DFT results

Calculations on LaBiAl2O6 (I-42m) with SevenNet-l3i5 (machine-learned potential) yield a frequency of the lowest Γ-point optical mode (negative values denote imaginary frequencies) of -122.7 1/cm.

Calculations on BaHfZn2 (P4/mmm) (+2% strain applied along the [110] axis) with SevenNet-l3i5 (machine-learned potential) (remark: doubtful: it relaxed to a cell whose proportions differ from the given one's by over 8%) yield a frequency of the lowest Γ-point optical mode (negative values denote imaginary frequencies) of 58.67 1/cm.

Calculations on Ba2HfPbO6 (P4/mmm) with PET-MAD-S 1.6+D3(BJ) (machine-learned potential) yield a frequency of the lowest Γ-point optical mode (negative values denote imaginary frequencies) of 81.35 1/cm.

With PET-OMAD-S (machine-learned potential), we obtain for rhombohedral LaGaO3 (R-3c) (+1.5% biaxial strain in the (0001) plane, other dimensions held) a frequency of the lowest Γ-point optical mode (negative values denote imaginary frequencies) of -46.25 1/cm.

With PET-MAD-S 1.6 (machine-learned potential), we obtain for BaCu2S2 (I4/mmm) (-1% uniaxial strain along [100]) a frequency of the lowest Γ-point optical mode (negative values denote imaginary frequencies) of 75.05 1/cm.

With MACE-MPA-0 (machine-learned potential), we obtain for Mg2HgZnO4 (Amm2) a frequency of the lowest Γ-point optical mode (negative values denote imaginary frequencies) of 33.32 1/cm.

In experiments on unstrained ZnS (phase not stated), the electronic permittivity is 5.07 (300 K). With PBE, we obtain for wurtzite ZnS (P63mc) (+1.2% biaxial strain in the (0001) plane) a frequency of the lowest Γ-point optical mode (negative values denote imaginary frequencies) of 67.76 1/cm and an average ε∞ of 5.856.

Calculations on AlGaF6 (R-3) (+0.75% biaxial strain in the (0001) plane) with PBE yield a frequency of the lowest Γ-point optical mode (negative values denote imaginary frequencies) of 96.65 1/cm, an average ε∞ of 2.095, a direction-averaged n(0) of 1.448 and a refractive index difference ne − no of 0.002.

Calculations on CuSiP2 (I-42d) with PET-OMat-S (machine-learned potential) yield a frequency of the lowest Γ-point optical mode (negative values denote imaginary frequencies) of 95.30 1/cm.

With r2SCAN, we obtain for Nb2CIn MAX phase a frequency of the lowest Γ-point optical mode (negative values denote imaginary frequencies) of 67.64 1/cm.

Calculations on InAlN2 (P3m1) with PBEsol yield a frequency of the lowest Γ-point optical mode (negative values denote imaginary frequencies) of 66.38 1/cm.

Calculations on W2Mo3 (Fmmm) with PBEsol yield a frequency of the lowest Γ-point optical mode (negative values denote imaginary frequencies) of 87.30 1/cm.

With MACE-MPA-0 (machine-learned potential), we obtain for BeSnCTe (I2_12_12_1) a frequency of the lowest Γ-point optical mode (negative values denote imaginary frequencies) of 42.77 1/cm.

With r2SCAN, we obtain for LiLaIn6 (P4/mmm) (+3% strain applied along the [110] axis) a frequency of the lowest Γ-point optical mode (negative values denote imaginary frequencies) of 41.49 1/cm.

Measurements on unstrained ZrO2 (baddeleyite, P21/c) find a size of the birefringence of 0.07 (single crystal, at 589 nm). Measurements on unstrained ZrO2 (phase not stated) find an electronic permittivity of 4.8 (refractive index squared) and a refractive index of 2.1 (at 633 nm). Calculations on anatase-type zirconium(IV) oxide (+3% strain along the [001] axis, no transverse cell relaxation) with PBEsol yield a frequency of the lowest Γ-point optical mode (negative values denote imaginary frequencies) of 128.9 1/cm, an average ε∞ of 4.478, a direction-averaged n(0) of 2.116 and a refractive index difference ne − no of -0.044.

With MACE-MPA-0 (machine-learned potential), we obtain for Sr2TiNbO6 (P4/mmm) a frequency of the lowest Γ-point optical mode (negative values denote imaginary frequencies) of 72.73 1/cm.